Compound, Space group, Case, Functional, d(B–As) of the most stretched bond at tensile strain ε = 0% [Å], d(B–As) of the most stretched bond at tensile strain ε = 1.2% [Å], d(B–As) of the most stretched bond at tensile strain ε = 3% [Å], d(B–As) of the most stretched bond at tensile strain ε = 6% [Å], d(B–As) of the most stretched bond at tensile strain ε = 9% [Å], d(B–As) of the most stretched bond at tensile strain ε = 12% [Å]
BAs, F-43m, "in uniaxial strain normal to (100), lateral lattice held", r2SCAN, 2.072, 2.081, 2.093, 2.115, 2.136, 2.158